Relaxed structures from a DFT study of these cases:
- the H-N pair (interstitial H and interstitial N) in Ir (Fm-3m); 108-site supercell
- interstitial H in Ir (Fm-3m); 108-site supercell
- interstitial N in Ir (Fm-3m); 108-site supercell

They can include metastable forms, forms that only their symmetry keeps from distorting, and reference structures, such as a clean host or a free molecule. Many lattices were held, and may come from another functional. Learned potentials proposed many of the starting structures, and made any amorphous part.

A supercell with interstitial H and interstitial N (1 H, 108 Ir and 1 N atoms), relaxed in r2SCAN:
110
Lattice="0 -11.5579 0 -11.5579 0 0 0 0 -11.5579" pbc="T T T"
Ir -7.564 -9.773 -9.773
Ir -9.765 -7.572 -9.791
Ir -3.851 -9.635 -9.635
Ir -0.016 -9.643 -9.643
Ir -5.767 -7.701 -9.635
Ir -1.936 -7.704 -9.64
Ir -7.694 -5.763 -9.643
Ir -3.851 -5.772 -9.635
Ir -0.038 -5.74 -9.647
Ir -9.633 -3.843 -9.64
Ir -5.771 -3.846 -9.633
Ir -1.934 -3.845 -9.635
Ir -7.702 -1.928 -9.635
Ir -3.846 -1.933 -9.633
Ir -0.007 -1.928 -9.635
Ir -9.636 -0.012 -9.635
Ir -5.743 -0.036 -9.632
Ir -1.932 -0.008 -9.633
N -8.666 -8.671 -8.671
Ir -5.767 -9.635 -7.701
Ir -1.936 -9.64 -7.704
Ir -3.851 -7.704 -7.704
Ir -0.08 -7.722 -7.722
Ir -1.935 -5.768 -7.706
Ir -9.615 -5.699 -7.722
Ir -5.739 -5.74 -7.705
Ir -7.697 -3.843 -7.704
Ir -3.845 -3.844 -7.704
Ir -0.011 -3.844 -7.706
Ir -9.632 -1.928 -7.704
Ir -5.774 -1.928 -7.704
Ir -1.935 -1.934 -7.704
Ir -7.702 -0.012 -7.701
Ir -3.851 -0.004 -7.704
Ir -0.039 -0.04 -7.705
Ir -9.765 -9.791 -7.572
Ir -7.546 -7.572 -7.572
H -9.938 -7.399 -7.399
Ir -7.694 -9.643 -5.763
Ir -3.851 -9.635 -5.772
Ir -1.935 -7.706 -5.768
Ir -3.844 -5.773 -5.773
Ir -0.009 -5.77 -5.77
Ir -1.927 -3.852 -5.779
Ir -9.631 -3.844 -5.768
Ir -5.772 -3.842 -5.774
Ir -7.702 -1.928 -5.772
Ir -3.851 -1.927 -5.78
Ir -0.006 -1.935 -5.773
Ir -5.777 -0.002 -5.778
Ir -1.936 -0.007 -5.774
Ir -0.038 -9.647 -5.74
Ir -9.615 -7.722 -5.699
Ir -5.739 -7.705 -5.74
Ir -7.69 -5.74 -5.74
Ir -9.632 -0.04 -5.74
Ir -1.927 -5.779 -3.852
Ir 0.001 -3.852 -3.852
Ir -5.777 -1.927 -3.852
Ir -3.852 -0.002 -3.852
Ir -9.633 -9.64 -3.843
Ir -5.771 -9.633 -3.846
Ir -1.934 -9.635 -3.845
Ir -7.697 -7.704 -3.843
Ir -3.845 -7.704 -3.844
Ir -0.011 -7.706 -3.844
Ir -9.631 -5.768 -3.844
Ir -5.772 -5.774 -3.842
Ir -7.702 -3.845 -3.845
Ir -3.849 -3.85 -3.85
Ir -9.633 -1.934 -3.844
Ir -1.929 -1.93 -3.85
Ir -7.704 -0.008 -3.846
Ir -0.005 -0.007 -3.842
Ir -7.702 -9.635 -1.928
Ir -3.846 -9.633 -1.933
Ir -0.007 -9.635 -1.928
Ir -9.632 -7.704 -1.928
Ir -5.774 -7.704 -1.928
Ir -1.935 -7.704 -1.934
Ir -7.702 -5.772 -1.928
Ir -3.851 -5.78 -1.927
Ir -0.006 -5.773 -1.935
Ir -5.777 -3.852 -1.927
Ir -9.633 -3.844 -1.934
Ir -1.929 -3.85 -1.93
Ir -7.704 -1.933 -1.933
Ir -3.85 -1.929 -1.929
Ir 0.001 -1.927 -1.927
Ir -9.633 -0.004 -1.928
Ir -5.773 -0.006 -1.934
Ir -1.927 -0.002 -1.927
Ir -9.636 -9.635 -0.012
Ir -5.743 -9.632 -0.036
Ir -1.932 -9.633 -0.008
Ir -7.702 -7.701 -0.012
Ir -3.851 -7.704 -0.004
Ir -0.039 -7.705 -0.04
Ir -5.777 -5.778 -0.002
Ir -1.936 -5.774 -0.007
Ir -9.632 -5.74 -0.04
Ir -3.852 -3.852 -0.002
Ir -7.704 -3.846 -0.008
Ir -0.005 -3.842 -0.007
Ir -9.633 -1.928 -0.004
Ir -5.773 -1.934 -0.006
Ir -1.927 -1.927 -0.002
Ir -7.705 -0.036 -0.036
Ir -3.845 -0.006 -0.006
Ir -0.001 -0.002 -0.002

A supercell with interstitial H and interstitial N (1 H, 108 Ir and 1 N atoms), relaxed in r2SCAN:
110
Lattice="0 -11.5579 0 -11.5579 0 0 0 0 -11.5579" pbc="T T T"
Ir -7.839 -9.774 -9.774
Ir -5.638 -7.565 -9.773
Ir -9.638 -7.696 -9.693
Ir -3.843 -9.636 -9.636
Ir -0.013 -9.642 -9.642
Ir -1.927 -7.704 -9.638
Ir -7.7 -5.757 -9.641
Ir -0.009 -5.764 -9.639
Ir -3.818 -5.741 -9.634
Ir -9.637 -3.846 -9.635
Ir -5.776 -3.847 -9.633
Ir -1.921 -3.844 -9.634
Ir -7.704 -1.93 -9.633
Ir -3.847 -1.929 -9.631
Ir -0.008 -1.934 -9.636
Ir -9.667 -0.04 -9.638
Ir -5.775 -0.013 -9.634
Ir -1.925 -0.007 -9.632
N -6.734 -8.674 -8.674
H -9.797 -7.873 -7.873
Ir -9.638 -9.693 -7.696
Ir -1.927 -9.638 -7.704
Ir -3.843 -7.702 -7.702
Ir -0.06 -7.697 -7.697
Ir -5.774 -5.764 -7.702
Ir -1.926 -5.769 -7.705
Ir -9.657 -5.712 -7.699
Ir -3.847 -3.851 -7.705
Ir -7.704 -3.847 -7.705
Ir -0.007 -3.845 -7.703
Ir -9.637 -1.931 -7.704
Ir -5.779 -1.93 -7.704
Ir -1.92 -1.933 -7.703
Ir -7.703 -0.016 -7.702
Ir -3.818 -0.036 -7.703
Ir -0.008 -0.011 -7.705
Ir -5.638 -9.773 -7.565
Ir -7.81 -7.559 -7.559
Ir -7.7 -9.641 -5.757
Ir -0.009 -9.639 -5.764
Ir -5.774 -7.702 -5.764
Ir -1.926 -7.705 -5.769
Ir -3.853 -5.777 -5.777
Ir -0.011 -5.768 -5.768
Ir -1.927 -3.851 -5.778
Ir -9.636 -3.843 -5.773
Ir -5.776 -3.848 -5.773
Ir -7.704 -1.93 -5.771
Ir -3.847 -1.935 -5.775
Ir -0.002 -1.928 -5.777
Ir -9.632 -0.004 -5.774
Ir -1.92 -0.006 -5.773
Ir -3.818 -9.634 -5.741
Ir -9.657 -7.699 -5.712
Ir -7.7 -5.734 -5.734
Ir -5.776 -0.037 -5.743
Ir -3.847 -7.705 -3.851
Ir -1.927 -5.778 -3.851
Ir -3.852 -3.851 -3.851
Ir -9.632 -1.927 -3.853
Ir -0.001 -0.002 -3.851
Ir -9.637 -9.635 -3.846
Ir -5.776 -9.633 -3.847
Ir -1.921 -9.634 -3.844
Ir -7.704 -7.705 -3.847
Ir -0.007 -7.703 -3.845
Ir -9.636 -5.773 -3.843
Ir -5.776 -5.773 -3.848
Ir -7.707 -3.842 -3.842
Ir -0.003 -3.849 -3.849
Ir -5.776 -1.933 -3.844
Ir -1.924 -1.93 -3.849
Ir -7.706 -0.007 -3.848
Ir -3.848 -0.005 -3.843
Ir -7.704 -9.633 -1.93
Ir -3.847 -9.631 -1.929
Ir -0.008 -9.636 -1.934
Ir -9.637 -7.704 -1.931
Ir -5.779 -7.704 -1.93
Ir -1.92 -7.703 -1.933
Ir -7.704 -5.771 -1.93
Ir -3.847 -5.775 -1.935
Ir -0.002 -5.777 -1.928
Ir -9.632 -3.853 -1.927
Ir -5.776 -3.844 -1.933
Ir -1.924 -3.849 -1.93
Ir -7.709 -1.933 -1.933
Ir -3.852 -1.926 -1.926
Ir -0.002 -1.929 -1.929
Ir -9.636 -0.005 -1.935
Ir -5.778 -0.006 -1.929
Ir -1.926 -0.001 -1.927
Ir -9.667 -9.638 -0.04
Ir -5.775 -9.634 -0.013
Ir -1.925 -9.632 -0.007
Ir -7.703 -7.702 -0.016
Ir -3.818 -7.703 -0.036
Ir -0.008 -7.705 -0.011
Ir -9.632 -5.774 -0.004
Ir -1.92 -5.773 -0.006
Ir -5.776 -5.743 -0.037
Ir -0.001 -3.851 -0.002
Ir -7.706 -3.848 -0.007
Ir -3.848 -3.843 -0.005
Ir -9.636 -1.935 -0.005
Ir -5.778 -1.929 -0.006
Ir -1.926 -1.927 -0.001
Ir -7.707 -0.037 -0.037
Ir -3.853 0 0
Ir -0.009 -0.006 -0.006

A supercell with interstitial H and interstitial N (1 H, 108 Ir and 1 N atoms), relaxed in r2SCAN:
110
Lattice="0 -11.5579 0 -11.5579 0 0 0 0 -11.5579" pbc="T T T"
N -6.742 -8.666 -10.595
Ir -9.646 -7.705 -9.678
Ir -3.841 -9.636 -9.631
Ir -0.011 -9.64 -9.637
Ir -1.925 -7.704 -9.634
Ir -7.7 -5.758 -9.637
Ir -0.011 -5.767 -9.639
Ir -3.816 -5.74 -9.633
Ir -9.637 -3.846 -9.634
Ir -5.776 -3.847 -9.631
Ir -1.92 -3.843 -9.629
Ir -7.705 -1.93 -9.632
Ir -3.848 -1.929 -9.629
Ir -0.009 -1.933 -9.631
Ir -9.669 -0.038 -9.631
Ir -5.775 -0.013 -9.628
Ir -1.925 -0.007 -9.631
Ir -7.838 -9.78 -9.499
Ir -5.635 -7.564 -9.497
H -9.563 -7.624 -7.774
Ir -9.668 -9.679 -7.669
Ir -5.773 -9.638 -7.694
Ir -1.925 -9.634 -7.7
Ir -7.659 -7.705 -7.691
Ir -3.817 -7.704 -7.67
Ir -0.042 -7.709 -7.699
Ir -1.92 -5.772 -7.701
Ir -9.634 -5.733 -7.703
Ir -5.774 -5.741 -7.671
Ir -0.004 -3.85 -7.705
Ir -7.702 -3.846 -7.7
Ir -3.848 -3.845 -7.7
Ir -9.637 -1.935 -7.7
Ir -5.779 -1.929 -7.699
Ir -1.926 -1.927 -7.705
Ir -7.706 -0.038 -7.668
Ir -3.853 0.001 -7.705
Ir -0.013 -0.009 -7.7
Ir -7.7 -9.64 -5.768
Ir -3.847 -9.634 -5.774
Ir -0.012 -9.641 -5.766
Ir -5.774 -7.705 -5.772
Ir -1.921 -7.703 -5.77
Ir -7.698 -5.767 -5.768
Ir -3.848 -5.773 -5.769
Ir -0.007 -5.774 -5.771
Ir -9.632 -3.85 -5.775
Ir -5.775 -3.844 -5.772
Ir -1.925 -3.848 -5.776
Ir -7.706 -1.933 -5.77
Ir -3.853 -1.927 -5.78
Ir -0.005 -1.93 -5.774
Ir -9.637 -0.009 -5.766
Ir -5.777 -0.007 -5.776
Ir -1.928 -0.002 -5.778
Ir -9.638 -7.709 -5.737
Ir -9.637 -9.634 -3.854
Ir -5.776 -9.633 -3.854
Ir -1.921 -9.634 -3.857
Ir -7.703 -7.704 -3.854
Ir -3.847 -7.704 -3.857
Ir -0.009 -7.703 -3.858
Ir -9.636 -5.772 -3.859
Ir -5.776 -5.773 -3.854
Ir -1.927 -5.778 -3.852
Ir -3.852 -3.851 -3.853
Ir -7.708 -3.843 -3.858
Ir -0.003 -3.848 -3.854
Ir -9.632 -1.927 -3.853
Ir -5.777 -1.932 -3.859
Ir -1.925 -1.929 -3.854
Ir -7.706 -0.007 -3.854
Ir -3.848 -0.005 -3.86
Ir -0.001 -0.002 -3.851
Ir -3.818 -9.631 -1.961
Ir -9.667 -7.704 -1.962
Ir -7.704 -5.74 -1.963
Ir -5.778 -0.035 -1.961
Ir -7.706 -9.636 -1.938
Ir -0.005 -9.634 -1.932
Ir -5.776 -7.702 -1.938
Ir -1.922 -7.704 -1.932
Ir -3.852 -5.779 -1.927
Ir -0.01 -5.773 -1.931
Ir -1.926 -3.851 -1.927
Ir -9.636 -3.845 -1.931
Ir -5.777 -3.848 -1.932
Ir -7.708 -1.929 -1.931
Ir -3.848 -1.934 -1.931
Ir 0.001 -1.927 -1.926
Ir -9.632 0.001 -1.926
Ir -1.919 -0.005 -1.93
Ir -5.641 -9.77 -0.138
Ir -7.84 -7.564 -0.144
Ir -9.643 -9.638 -0.006
Ir -1.925 -9.633 -0.003
Ir -3.841 -7.702 -0.003
Ir -0.007 -7.705 -0.005
Ir -5.774 -5.766 -0.005
Ir -1.925 -5.773 -0.003
Ir -9.666 -5.741 -0.005
Ir -7.706 -3.847 -0.003
Ir -3.846 -3.848 -0.002
Ir -0.007 -3.844 -0.004
Ir -9.637 -1.929 0
Ir -5.778 -1.929 -0.001
Ir -1.92 -1.932 -0.002
Ir -7.709 -0.013 -0.004
Ir -3.818 -0.035 -0.001
Ir -0.003 -0.007 -0.002

A supercell with interstitial H and interstitial N (1 H, 108 Ir and 1 N atoms), relaxed in r2SCAN:
110
Lattice="0 -11.5579 0 -11.5579 0 0 0 0 -11.5579" pbc="T T T"
H -6.704 -8.561 -10.633
Ir -9.77 -7.564 -9.773
Ir -7.604 -9.837 -9.732
Ir -3.841 -9.634 -9.629
Ir -0.011 -9.634 -9.634
Ir -1.927 -7.704 -9.632
Ir -5.7 -7.636 -9.558
Ir -7.705 -5.756 -9.632
Ir -3.836 -5.76 -9.631
Ir -0.035 -5.743 -9.634
Ir -9.634 -3.847 -9.633
Ir -5.772 -3.846 -9.633
Ir -1.93 -3.845 -9.633
Ir -7.704 -1.933 -9.632
Ir -3.84 -1.938 -9.632
Ir -0.005 -1.928 -9.633
Ir -9.644 -0.021 -9.637
Ir -5.732 -0.049 -9.628
Ir -1.927 -0.006 -9.631
N -8.672 -8.663 -8.665
Ir -5.762 -9.64 -7.694
Ir -1.927 -9.633 -7.702
Ir -3.833 -7.705 -7.688
Ir -0.01 -7.703 -7.702
Ir -9.634 -5.766 -7.703
Ir -1.924 -5.771 -7.702
Ir -5.743 -5.729 -7.689
Ir -7.704 -3.847 -7.703
Ir -3.842 -3.842 -7.7
Ir -0.005 -3.849 -7.705
Ir -9.633 -1.932 -7.704
Ir -5.772 -1.932 -7.701
Ir -1.931 -1.933 -7.703
Ir -7.7 -0.021 -7.693
Ir -3.847 -0.007 -7.702
Ir -0.036 -0.036 -7.704
Ir -9.774 -9.768 -7.563
Ir -7.564 -7.564 -7.567
Ir -7.703 -9.634 -5.768
Ir -3.847 -9.633 -5.77
Ir -9.635 -7.703 -5.769
Ir -1.928 -7.703 -5.771
Ir -3.842 -5.772 -5.77
Ir 0.001 -5.78 -5.78
Ir -1.925 -3.85 -5.777
Ir -9.632 -3.849 -5.774
Ir -5.774 -3.843 -5.77
Ir -7.704 -1.928 -5.774
Ir -3.852 -1.927 -5.777
Ir -0.005 -1.935 -5.774
Ir -5.778 -0.001 -5.777
Ir -1.934 -0.005 -5.773
Ir -0.035 -9.633 -5.744
Ir -5.744 -7.704 -5.741
Ir -7.703 -5.743 -5.744
Ir -9.633 -0.036 -5.743
Ir -9.635 -9.633 -3.852
Ir -5.774 -9.632 -3.851
Ir -7.705 -7.704 -3.852
Ir -0.008 -7.703 -3.851
Ir -9.635 -5.771 -3.855
Ir -1.927 -5.778 -3.852
Ir -0.002 -3.85 -3.854
Ir -5.779 -1.926 -3.851
Ir -1.929 -1.929 -3.85
Ir -7.706 -0.006 -3.851
Ir -3.852 -0.002 -3.854
Ir -1.933 -9.634 -3.846
Ir -3.845 -7.704 -3.845
Ir -5.774 -5.775 -3.844
Ir -7.704 -3.845 -3.849
Ir -3.85 -3.849 -3.849
Ir -9.634 -1.933 -3.848
Ir -0.006 -0.005 -3.845
Ir -7.708 -9.634 -1.937
Ir -3.843 -9.634 -1.936
Ir -0.009 -9.633 -1.932
Ir -9.649 -7.705 -1.946
Ir -5.773 -7.704 -1.932
Ir -1.933 -7.704 -1.934
Ir -7.706 -5.76 -1.943
Ir -3.852 -5.78 -1.927
Ir -0.009 -5.772 -1.937
Ir -5.778 -3.853 -1.928
Ir -9.637 -3.842 -1.937
Ir -1.93 -3.849 -1.929
Ir -7.705 -1.938 -1.939
Ir -3.849 -1.932 -1.93
Ir -0.002 -1.927 -1.927
Ir -9.635 -0.007 -1.932
Ir -5.778 -0.015 -1.943
Ir -1.925 -0.002 -1.927
Ir -5.712 -9.7 -0.067
Ir -7.779 -7.636 -0.079
Ir -9.643 -9.64 -0.017
Ir -1.928 -9.632 -0.005
Ir -3.847 -7.704 -0.006
Ir -0.038 -7.704 -0.035
Ir -5.776 -5.773 -0.003
Ir -1.935 -5.775 -0.005
Ir -9.648 -5.729 -0.036
Ir -3.851 -3.853 -0.001
Ir -7.704 -3.846 -0.007
Ir -0.009 -3.843 -0.005
Ir -9.636 -1.932 -0.007
Ir -5.774 -1.938 -0.005
Ir -1.928 -1.926 0
Ir -7.709 -0.049 -0.047
Ir -3.836 -0.015 -0.001
Ir -0.002 -0.001 -0.001

A supercell with interstitial H and interstitial N (1 H, 108 Ir and 1 N atoms), relaxed in r2SCAN:
110
Lattice="0 -11.5579 0 -11.5579 0 0 0 0 -11.5579" pbc="T T T"
Ir -7.556 -9.778 -9.778
Ir -9.724 -7.546 -9.791
Ir -0.066 -9.698 -9.698
Ir -3.851 -9.633 -9.633
Ir -5.767 -7.702 -9.635
Ir -1.937 -7.701 -9.636
Ir -7.7 -5.762 -9.635
Ir -3.85 -5.773 -9.632
Ir -0.031 -5.741 -9.638
Ir -5.775 -3.851 -9.633
Ir -9.632 -3.848 -9.632
Ir -1.931 -3.848 -9.634
Ir -7.703 -1.931 -9.633
Ir -3.847 -1.937 -9.634
Ir -0.005 -1.932 -9.633
Ir -9.63 -0.021 -9.641
Ir -5.741 -0.039 -9.634
Ir -1.942 -0.019 -9.632
H -10.701 -8.668 -8.668
N -8.625 -8.668 -8.668
Ir -5.767 -9.635 -7.702
Ir -1.937 -9.636 -7.701
Ir -3.851 -7.704 -7.704
Ir -9.63 -5.758 -7.696
Ir -1.942 -5.76 -7.705
Ir -5.741 -5.74 -7.703
Ir -7.703 -3.848 -7.704
Ir -3.847 -3.842 -7.703
Ir -0.005 -3.847 -7.703
Ir -9.632 -1.931 -7.705
Ir -5.775 -1.928 -7.704
Ir -1.931 -1.931 -7.703
Ir -7.7 -0.017 -7.702
Ir -3.85 -0.006 -7.705
Ir -0.031 -0.038 -7.699
Ir -7.556 -7.558 -7.558
Ir -0.066 -7.639 -7.639
Ir -9.724 -9.791 -7.546
Ir -7.7 -9.635 -5.762
Ir -3.85 -9.632 -5.773
Ir -9.63 -7.696 -5.758
Ir -1.942 -7.705 -5.76
Ir -3.846 -5.773 -5.773
Ir -0.001 -5.767 -5.767
Ir -9.632 -3.848 -5.771
Ir -5.773 -3.843 -5.774
Ir -1.929 -3.848 -5.777
Ir -7.703 -1.932 -5.772
Ir -3.852 -1.926 -5.779
Ir -0.004 -1.934 -5.774
Ir -5.778 0 -5.779
Ir -1.935 -0.005 -5.774
Ir -0.031 -9.638 -5.741
Ir -5.741 -7.703 -5.74
Ir -7.703 -5.739 -5.739
Ir -9.63 -0.05 -5.729
Ir -5.775 -9.633 -3.851
Ir -0.002 -3.852 -3.852
Ir -5.777 -1.927 -3.852
Ir -3.852 0 -3.853
Ir -9.632 -9.632 -3.848
Ir -1.931 -9.634 -3.848
Ir -7.703 -7.704 -3.848
Ir -3.847 -7.703 -3.842
Ir -0.005 -7.703 -3.847
Ir -9.632 -5.771 -3.848
Ir -5.773 -5.774 -3.843
Ir -1.929 -5.777 -3.848
Ir -7.701 -3.844 -3.844
Ir -3.851 -3.849 -3.849
Ir -9.634 -1.937 -3.842
Ir -1.929 -1.929 -3.85
Ir -7.703 -0.007 -3.847
Ir -0.004 -0.005 -3.845
Ir -7.703 -9.633 -1.931
Ir -3.847 -9.634 -1.937
Ir -0.005 -9.633 -1.932
Ir -9.632 -7.705 -1.931
Ir -5.775 -7.704 -1.928
Ir -1.931 -7.703 -1.931
Ir -7.703 -5.772 -1.932
Ir -3.852 -5.779 -1.926
Ir -0.004 -5.774 -1.934
Ir -5.777 -3.852 -1.927
Ir -9.634 -3.842 -1.937
Ir -1.929 -3.85 -1.929
Ir -7.701 -1.935 -1.935
Ir -3.851 -1.93 -1.93
Ir -0.002 -1.927 -1.927
Ir -9.632 -0.008 -1.931
Ir -5.773 -0.005 -1.935
Ir -1.929 -0.002 -1.931
Ir -9.63 -9.641 -0.021
Ir -5.741 -9.634 -0.039
Ir -1.942 -9.632 -0.019
Ir -7.7 -7.702 -0.017
Ir -3.85 -7.705 -0.006
Ir -0.031 -7.699 -0.038
Ir -5.778 -5.779 0
Ir -1.935 -5.774 -0.005
Ir -9.63 -5.729 -0.05
Ir -3.852 -3.853 0
Ir -7.703 -3.847 -0.007
Ir -0.004 -3.845 -0.005
Ir -9.632 -1.931 -0.008
Ir -5.773 -1.935 -0.005
Ir -1.929 -1.931 -0.002
Ir -7.703 -0.04 -0.04
Ir -3.846 -0.006 -0.006
Ir -0.001 -0.012 -0.012
